When trigonal ordered Hg<sub>0.375</sub>Zn<sub>0.625</sub>S<sub>0.625</sub>Se<sub>0.375</sub> in P3m1, no. 156 (biaxial ε<sub>∥</sub> = +2.4%, (0001) plane) is calculated with r2SCAN meta-GGA, the unit-cell edge length a is 4.085 angstrom, the c-axis lattice parameter is 26.25 angstrom, the crystallographic density D<sub>x</sub> is 5.804 g/cm³, the average nearest-neighbor distance is 2.430 angstrom, the smallest first-neighbour distance of selenium is 2.440 angstrom and the longest Se–X distance (X = first-shell neighbor) is 2.641 angstrom.